V2WGe6 (space group C222) was studied in MACE-MPA-0 (machine-learned potential), where its formation enthalpy equals -0.1 eV atom⁻¹.